DFT results

Formula, Space group, System, Functional, Remark, Result, experiment
hcp Re, -, under 5 GPa pressure, DFT (r2SCAN), -, density of states within about 0.2 eV of the Fermi level 0.790 states/eV per atom; mean Fermi velocity 5.809 10⁵ m/s; melting point 3083 K, "Re (hcp, P63/mmc) at ambient pressure: melting point = 3450 K"
La2VAlO6, P4/mmm, -, PET-OMat-S (machine-learned potential), -, bulk modulus 174 GPa, -
GeSb2SeTe3, -, "free-standing 2D crystal, in-plane uniaxial ε = +3.6%, ⊥ shortest lattice translation, other dimensions kept constant", PBE0@PBE, -, calculated smallest direct gap 1.621 eV, -
VW, R-3m, -, DFT (r2SCAN), doubtful: it includes the strain energy of another functional's geometry, energy of formation -0.07 eV per atom, -
PtPdNi4, R-3m, -, DFT (PBE), -, volume 13.5 Å³ per atom, -
FePdCo2, I4/mmm, (001) plane strained biaxially by -2.4%, CHGNet 0.3.0 (machine-learned potential), -, "energy relative to the unstrained cell 0.785 meV/atom; mean in-plane stress, positive in tension -0.747 GPa", -
Zn2STe, P3m1, under 0.5 GPa pressure, Stillinger-Weber (force field), -, volume 24.2 Å³ per atom, -
NbMo, R-3m, -, MACE-MPA-0 (machine-learned potential), -, volume 17.2 Å³ per atom, -
LuInTe2, I4/mcm, -, DFT (PBEsol), -, volume 31.0 Å³ per atom, -
Ru2Cl3Br3, Amm2, (001) plane strained biaxially by +2.4%, r2SCAN+rVV10, -, calculated band gap 0.00 eV, -
Co3Te4, Fd-3m, (001) plane strained biaxially by +1%, SevenNet-l3i5 (machine-learned potential), -, volume 21.4 Å³ per atom, -
SnGeO4, P-421m, applied [100]–[001] shear of +1.12%, PBE+D3, -, calculated band gap 0.17 eV, -